Calculated properties

* transition state of the gas-phase reaction Mo(CO)5 + Si(OH)3(Si(OH)3) → Mo(Si(OH)3)2(CO)5, singlet path; second reactant: a molecular model of an oxygen vacancy, which is an Si-Si bond; surface modeled: silica: ωB97X-V scissile Si–Si bond length 2.45 Å, breaking Si···Si Mayer bond order 0.69, interatomic distance of the shorter forming Mo-Si bond 3.17 Å, Mayer bond order of the shorter incipient Mo-Si bond 0.18, TS Mo-Si distance (longer forming bond) 3.20 Å, Mayer bond order of the longer nascent Mo–Si bond 0.16
* bare TiN(100), ordered monolayer of the carboxylic acid C7H5F9O2 (R-COOH → RCOO* + ½ H2, R = 1H,1H,2H,2H-perfluorohexyl), 3.74 molecules per nm², 2 per cell: rev-vdW-DF2 (remark: this kind of calculation missed its lab check; such tilts were far too large) tail tilt ⟨θ⟩ from the surface normal 35.5 degrees